crystal  space group  system  theory  remark  result
Al2Ca  Fd-3m  added Ca atom, having taken the site of one Al, which it pushed off  PBEsol + defect scattering theory  not checked against measurements; less reliable, as a host atom has left its site  residual resistivity in the dilute limit 24.9 μΩ cm per at.%
freestanding (011)-oriented ZrO$_2$ thin film 8 cation layers thick, cut from the ferroelectric orthorhombic Pca2_1 phase  -  polar c axis, 1 × (3 O → 2 N) per 38 Å² cell on each surface  r2SCAN+rVV10  not checked against measurements  polar displacement of the cations relative to the anions in the film's middle (in-plane magnitude) 0.187 Å; polar displacement of the cations relative to the anions in the film's middle (toward the positive face) 0.019 Å
SiH$_2$Cl$_2$(ads) → SiH$_2$Cl(ads) + Cl(ads) on Me-amd-precovered (1.9 nm⁻²) Ni/Si-terminated NiSi(111)  -  1.54 nm² cell, Me-amd: N,N'-dimethylacetamidinate  rev-vdW-DF2  this method missed its lab check on clean surfaces' barriers; the search may have missed a lower arrangement of the layer; getting through the layer probably has a higher barrier; an earlier saddle may be higher; the clean surface's cell may differ in width; the clean surface's value is doubtful; it binds differently on the clean surface; the top lies below the separated reactants or products  energy of the transition state less that on the clean surface, both relative to the gas -0.55 eV
N$_2$H$_4$* → 2 NH$_2$* on Cp-precovered Mo(321) (2.4 Cp/nm²)  -  supercell area of 1.67 nm²  harmonic transition-state theory on r2SCAN+rVV10//rev-vdW-DF2  the same calculation in rev-vdW-DF2 missed its lab check on clean surfaces' barriers; the layer has a lower arrangement that the search missed; any barrier to entering the layer is left out  log10 of the reaction probability per collision from the gas (300 °C, if the layer doesn't block it) 0.0
reaction NiCp(NO)* → Ni(cyclo[CCHCHCHCH])(NO)* + H* on Al/Ni-terminated NiAl(110) precovered with 3.0 (Cp) per nm²  -  supercell area of 1.64 nm²  harmonic transition-state theory on rev-vdW-DF2  this method missed its lab check on clean surfaces' barriers; may be too fast, as any rise to the separated fragments isn't counted  log10 of the forward rate constant in s⁻¹ (200 °C) -4.6; log10 of the forward rate constant in s⁻¹ (300 °C) -1.5; log10 of the forward rate constant in s⁻¹ (400 °C) 0.7
Aurivillius-phase strontium bismuth tantalum oxide  Cmc2$_1$  $\mathrm{La_{Bi}}$ center  r²SCAN  -  distance from the La atom to its nearest neighbour, O (charge +4) 2.35 Å; displacement of the La atom from the lattice site (charge +4) 0.90 Å; distance from the La atom to its nearest neighbour, O (charge +2) 2.40 Å; displacement of the La atom from the lattice site (charge +2) 0.66 Å; distance from the La atom to its nearest neighbour, O (charge 0) 2.42 Å; displacement of the La atom from the lattice site (charge 0) 0.26 Å
reaction AlH2(dmap)* → AlH2* + dmap* on Al/Cu-terminated θ-CuAl2(101)  -  dmap: 1-dimethylamino-2-propoxide  RPBE//rev-vdW-DF2  this method puts whole depositions too far uphill; a bond is so stretched that an adsorbate may be little more than its pieces  reaction energy (each species adsorbed separately) 0.55 eV
h-boron nitride  -  $\mathrm{B_{N}}$ center, net magnetization 1 μB (q = -1), 0 μB (q = -2)  r²SCAN  one vibration describes it poorly; such values missed their lab check  Huang Rhys factor (charge -1, from the geometry of charge -2) 27; effective phonon energy (charge -1, along the -1/-2 configuration coordinate) 38 meV; Huang Rhys factor (charge -2, from the geometry of charge -1) 13; effective phonon energy (charge -2, along the -1/-2 configuration coordinate) 58 meV; emission width at 0 K (hole capture at charge -2) 0.53 eV
the gas-phase protolysis SiBr3F + HF → SiBr2F2 + HBr  -  -  ωB97X-D3(BJ)  -  activation entropy at 298 K and 1 bar (from separated reactants, singlet path) -141.2 J/(mol K); zero-point contribution to the activation enthalpy (from separated reactants, singlet path) 1.1 kJ/mol
C-type lanthanum(III) oxide  -  $\mathrm{Ca_{La}}$ center, Wyckoff position 24d, coordinated by 6 O at an average distance of 2.45 Å  r²SCAN  -  distance from the Ca atom to its nearest neighbour, O (charge +1) 2.34 Å; displacement of the Ca atom from the lattice site (charge +1) 0.26 Å; distance from the Ca atom to its nearest neighbour, O (charge -1) 2.42 Å; displacement of the Ca atom from the lattice site (charge -1) 0.02 Å
clean RuAl(110) surface  -  C atom (bonded to 3 H and C; one of 2 alike) of intact adsorbed iPrOH, coverage 1.00 × 10¹⁴ cm⁻²  PBEsol ΔSCF on r2SCAN+rVV10 geometries  not checked against measurements  core-level C 1s binding-energy shift (relative to C bonded to 3 H and C in gaseous iPrOH, a mean over 2 such atoms, after adding the adsorbate-free surface's work function) -1.14 eV
α-cristobalite SiO2(101) with 4.9 single silanols per nm²  -  gain peak (mostly the antisymmetric N-H stretch of NH2 bonded to N and Ru) in the infrared difference spectrum (after less before, reacting groups only, field normal to the surface, 20 cm-1 line width) of the step O-Ru(EtCp)* + N2H4 → O-Ru(NHNH2)* + EtCpH (earlier: Ru(EtCp)(dmpd) binds at O-H and loses dmpd as Hdmpd; dmpd = 2,4-dimethylpentadienyl), 1.6 nm² cell  r2SCAN+rVV10  such values missed their lab check in r2SCAN+rVV10; the product may have lower forms  harmonic wavenumber 3495 cm-1
amorphous In-Ga-Zn-O (In:Ga:Zn = 1:1:4)  -  12 In atoms, pristine, quenched model 5  r²SCAN  not checked against measurements; a learned potential made the glass  mean initial-state In 1s binding-energy shift (of the 8 bonded to 5 O, relative to the mean of all) 0.01 eV; mean initial-state In 1s binding-energy shift (of the 3 bonded to 6 O, relative to the mean of all) -0.20 eV
hydroxylated rutile-phase SnO$_2$(110) bearing 4.7 terminal and 4.7 bridging OH groups per nm²  -  reaction O-Ga(NMe2)2* + H2O → O-Ga(NMe2)(OH)* + HNMe2 (co-reactant's ligand exchange; following O-H* + Ga(NMe2)3 → O-Ga(NMe2)2* + HNMe2; the grafted Ga is bonded to one O and one OH of the surface), 1.29 nm² supercell  r2SCAN+rVV10  sensitive to the slab's thickness; the reference surface relaxed to a lower form; the starting surface has a lower form; the surface rearranged as it relaxed  Ga-O distance at the transition state (a bond that the reaction forms) 1.89 Å; H-O distance at the transition state (a bond that the reaction forms) 1.20 Å; H-N distance at the transition state (a bond that the reaction forms) 1.73 Å; O-H distance at the transition state (a bond that the reaction breaks, shorter of two) 1.03 Å; O-H distance at the transition state (a bond that the reaction breaks, longer of two) 1.25 Å; Ga-N distance at the transition state (a bond that the reaction breaks) 1.91 Å
unmodified palladium (111)  -  ordered monolayer of the thiol C12H26S (R-SH → RS* + ½ H2, R = dodecyl), 5.09 molecules/nm², 1 per cell  rev-vdW-DF2  r2SCAN+rVV10's magnetism here may be an artefact  number of gauche bonds in the tails 0 per cell; mean number of bonds to the surface 3 per molecule; mean bond length from the molecule's S to the surface's Pd 2.40 Å
clean Ge(001)-(2×1) surface  -  reaction SbH3(g) → SbH2* + H* (dissociative adsorption) at the two atoms of one dimer (bare Ge and bare Ge), 2.56 nm² supercell  rev-vdW-DF2//r2SCAN+rVV10  r2SCAN+rVV10 missed its lab check on barriers; a barrierless path may exist  activation barrier (from the adsorbed state) 0.62 eV; transition-state energy (relative to the separated reactants) -0.01 eV; reverse barrier 1.58 eV
single layer of SnS-type SnGeSeTe with Ge and Se in the upper sublayer and Sn and Te in the lower sublayer  -  uniform switching path, fixed lattice constants  r²SCAN  not checked against measurements; the gap closes away from the polar form, so it's sensitive to the k-mesh  switching barrier 477.91 meV per 4-atom cell
baddeleyite-type hafnium dioxide  -  $\mathrm{Ba_{Hf}}$-$\mathrm{S_{O}}$ associate, charge -1, spin 1/2, on the O site with 3 Hf at a mean 2.08 Å, about C1 symmetry, nucleus: O with 3 Hf at 2.06 to 2.25 Å and 1 S at 2.31 Å, 2.31 Å from the atom with the most spin  HSE  this charge is never the stable one  isotropic ¹⁷O hyperfine coupling a -61.4 MHz; axial ¹⁷O hyperfine coupling b (A∥ = a + 2b) -48.7 MHz; quadrupole coupling eQVzz/h of ¹⁷O -3.14 MHz; field-gradient asymmetry η 0.27; net spin on the atom (in its Voronoi cell) 0.288 electrons; net s spin on the atom (in its PAW sphere) 0.009 electrons
F- and NH-terminated amorphous Si$_3$N$_4$ (4.3 and 4.3 per nm², respectively)  -  Ga atom (bonded to 3 C, and to N of the surface) of intact adsorbed GaMe3, coverage 0.86 × 10¹⁴ cm⁻²  r2SCAN+rVV10  one small patch, and a learned potential made the glass; the surface is metastable, as it has a lower form  shortest bond length Ga-C 1.97 Å; longest bond length Ga-C 1.98 Å; bond length Ga-N (to the surface) 2.28 Å; height above the adsorbate-free surface's top heavy atom 1.3 Å
clean GaAs(110) surface  -  Cl atom (bonded to Cl, and to Ga of the surface) of intact adsorbed Cl2, coverage 0.74 × 10¹⁴ cm⁻²  r2SCAN ΔSCF on r2SCAN+rVV10 geometries  not checked against measurements; at best metastable, as a reacted form is lower  initial-state part of the Cl 2p3/2 shift (relative to Cl bonded to Cl in gaseous Cl2) -0.13 eV
amorphous InGaZnO4  -  In atom (bonded to 5 O; 3.42 Å from the defect) at an O vacancy holding one H (charge -1; as H on metal; the missing O was bonded to 2 Ga and 1 Zn; nearest metals Ga at 1.4 Å, Zn at 1.9 Å, Ga at 2.3 Å, Ga at 3.0 Å and Zn at 3.4 Å)  HSE06 on r2SCAN geometries  such values missed their lab check, which had only other elements; a learned potential made the glass; it may ionize in a larger cell; metals trap two of the electrons, and in HSE06 such forms are almost never as stable as charge +1  quadrupole coupling C_Q of ¹¹⁵In 149 MHz
otherwise bare AlAs(110)  -  reaction Al(CH3)2* → AlCH3* + CH3* (decomposition of an adsorbed fragment; the group's CH3 moves to a surface Al atom that is bonded to its site, and its Al atom bonds to a surface As atom that is two bonds from its site) at two bonded surface atoms (Al-CH3 and As-Al(CH3)2), 1.36 nm² supercell  r2SCAN+rVV10  the surface rearranged as it relaxed  Bader charge of the reacting As atom at the transition state -1.96 e; Bader charge of the reacting C atom at the transition state -0.76 e
OH adsorbed on Ni-terminated δ-Ni2Si(100) (axes b < a < c) precovered with 13.4 Si per nm²  -  1.05 nm² cell  r2SCAN+rVV10//rev-vdW-DF2  the same calculation in rev-vdW-DF2 missed its lab check on clean surfaces; the surface itself rearranges  formation energy (against H2O(g) and H2(g)) -1.82 eV; change in adsorption energy from the clean surface (positive if weaker) -1.03 eV
gaseous CoCp(CO)(CNMe)⁻  -  doublet, anion of: carbonyl(cyclopentadienyl)(methyl isocyanide)cobalt  ωB97X-D3(BJ)  -  zero-point energy 3.700 eV